With DFT (r2SCAN), we obtain for Sc3B4Br (No. 187) a magnetic moment per atom of 0.00 Bohr magnetons per atom.
Calculations on MnIr3 (P63/mmc) with DFT (r2SCAN) yield a spin polarization P of the electric current (P < 0 for minority spin) of 0.00 %, a minimum plasma frequency over all directions of 2.74 eV, a highest Drude plasma frequency along any direction of 3.74 eV, a resistivity × mean free path (ρλ) of 13.2 10⁻¹⁶ Ω m², a best-axis resistivity scaling figure of merit ρ0 × λ of 9.0 10⁻¹⁶ Ω m² and a resistivity × electron MFP, worst axis of 17.1 10⁻¹⁶ Ω m².
Calculations on Cs2LiAlAs2 (No. 115) with hybrid DFT (HSE06) yield a computed smallest direct gap of 1.15 eV.
With DFT (r2SCAN), we obtain for NaTi4W18Bi4 (No. 123) a formation energy of -0.05 eV atom⁻¹.
Calculations on the (113) surface plane of AcNiC2 (No. 38) (nonmagnetic calculation) with DFT (r2SCAN) yield a surface energy σ of 1.12 J m⁻².
Calculations on MnPd8Cu2 (No. 12) with DFT (r2SCAN) yield a bulk modulus of 172 GPa.
With hybrid DFT (HSE06), we obtain for MgAl2Te2S2 (C2) a computed band gap of 2.54 eV.
Calculations on the (021) surface plane of Zr2Ni6Rh (No. 12) with DFT (r2SCAN) yield an electron work function of 4.09 eV.
Calculations on TlBi4In7S18 (No. 6) with DFT (r2SCAN) yield a shear modulus G of 17 GPa and an elastic modulus of 41 GPa.
Calculations on RbCa23Zr3TaO32 (Fmm2) with r²SCAN0 (remark: without LO-TO splitting) yield a highest-frequency Γ mode without LO–TO splitting of 732 cm^-1.
With DFT (r2SCAN), we obtain for CaIr2Si2 (No. 129) a lowest antisite pair formation energy of 2.16 eV.
Calculations on CdAl2SnN4 (No. 7) with r²SCAN+rVV10 yield a computed band gap of 1.78 eV.
With r²SCAN+rVV10, we obtain for NiCuGeAs (No. 166) a formation energy of 0.04 eV atom⁻¹.
With DFT (r2SCAN), we obtain for NaLiMg2Zn2Al2Te8 (No. 81) an average volume per atom of 31.6 Å³ per atom.
With DFT (r2SCAN), we obtain for HfTi3 (No. 194) a magnetic moment per atom of 0.00 Bohr magnetons per atom.
With r²SCAN+U, we obtain for FeCO3 (No. 15) a computed band gap of 3.08 eV.
Calculations on Cu3S2 (No. 113) with DFT (r2SCAN) yield a formation energy of -0.27 eV atom⁻¹.
Calculations on P2Te3 (No. 14) with HSE06+D3 yield a computed band gap of 1.13 eV.
With r²SCAN+rVV10, we obtain for GdBi17As6Te17S (P1) a formation energy of -0.21 eV atom⁻¹.
With DFT (r2SCAN), we obtain for the neutral aluminum vacancy (V_Al) in Sc6Al4B9 (No. 164) a change in total cell magnetization due to one vacancy of 0.00 Bohr magnetons.
Calculations on TlSe-type TlInS2 with DFT (r2SCAN) yield a magnetic moment per atom of 0.00 Bohr magnetons per atom.
Calculations on Th2Tc3CoSi4 (Ibam) with DFT (r2SCAN) yield a formation energy of -0.72 eV atom⁻¹.
Calculations on LaLu(BO3)2 (No. 2) with DFT (r2SCAN) yield a shear modulus G of 46 GPa and an elastic modulus of 118 GPa.
With DFT (r2SCAN), we obtain for LaYAl2O6 (No. 31) a formation energy of -3.62 eV atom⁻¹.
Calculations on NbMoAs2S4 (No. 2) with DFT (r2SCAN) yield a formation energy of -0.80 eV atom⁻¹.
With r²SCAN+U, we obtain for Li2CrO4 (No. 148) a magnetic moment per atom of 0.00 Bohr magnetons per atom.
With the study of adsorption in HSE06+D4 (starting from r²SCAN's structures), we obtain for the (100) surface of CaSc2S4 (Pnma) an energy of adsorption of CO from the D4-corrected HSE06 hybrid functional of -0.59 eV.
Calculations on TiTa3Hg (No. 129) with DFT (r2SCAN) yield an average volume per atom of 18.3 Å³ per atom.
With DFT (r2SCAN), we obtain for LaZn3As3 (P63/mmc) a formation energy of -0.71 eV atom⁻¹.
Calculations on Bi4In2S9 (No. 165) with r²SCAN+rVV10 yield a theoretical density of 5.88 g/cc, an energy relative to the most stable decomposition products of 69 meV/atom and a cohesive energy (E_coh) of 3.37 eV atom⁻¹.
Calculations on Ni4GaSi7 (No. 215) with DFT (LDA) yield a formation energy of -0.48 eV atom⁻¹.
Calculations on Ti6Sn2N (Fm-3m) with DFT (r2SCAN) yield a bulk modulus of 138 GPa.